DFT results

compound, space group, theory, σ_abs/V for a small spherical nanoparticle in water at λ = 400–700 nm [μm²/μm³], σ_abs/V for a small spherical nanoparticle in water at λ = 700–1350 nm [μm²/μm³]
CuMgPd, Cm, DFT (r2SCAN), 25, 4.2
CuLa2Ni3Si4, P-4m2, DFT (r2SCAN), 18, 7.9